DFT results

Calculations on a-Al$_{0.48}$Si$_{0.24}$B$_{0.19}$Zr$_{0.09}$O$_{1.67}$ with r2SCAN+rVV10 (remark: a learned potential made the glass) yield a 300 K min. thermal conductivity (Cahill-Pohl) of 1.2 W/m·K, a glass-limit thermal conductivity from Cahill's formula for T ≫ Θ$_D$ of 1.4 W/m·K, a longitudinal sound velocity v$_l$ of 6.39 km/s and a shear wave velocity of 3.63 km/s.